Q: What does DFT-PBE give for TaCo3Al2 (Pmma, orthorhombic)?
A: The density is 8.906 g/cm³, the mean distance to the nearest neighbour is 2.544 Å, the lattice constant a is 5.861 Å, the lattice constant b is 2.982 Å, the lattice constant c is 8.785 Å and the mean distance from Ta to its 8 nearest neighbours is 2.559 Å.

Q: What does DFT-PBE give for Li3Cd3Ag6Sn4 (Cm, monoclinic)?
A: The density is 7.701 g/cm³, the mean distance to the nearest neighbour is 2.959 Å, the lattice constant a is 10.67 Å, the lattice constant b is 9.680 Å, the lattice constant c is 8.124 Å and the β of the conventional cell is 130.5 °.

Task: estimate the DFT-PBE result for Ga4In4AsP3Sb4 (P3m1).
Answer: density 5.060 g/cm³, mean distance to the nearest neighbour 2.531 Å, lattice constant a 8.625 Å, lattice constant c 7.096 Å, mean distance from As to its 4 nearest neighbours 2.636 Å and mean distance from P to its 4 nearest neighbours 2.561 Å

Q: What does DFT-PBEsol give for In3Ga3Al2As8 (Pm)?
A: The density is 5.074 g/cm³, the mean distance to the nearest neighbour is 2.483 Å, the lattice constant a is 7.111 Å, the lattice constant b is 4.105 Å, the lattice constant c is 13.53 Å and the β of the conventional cell is 90.03 °.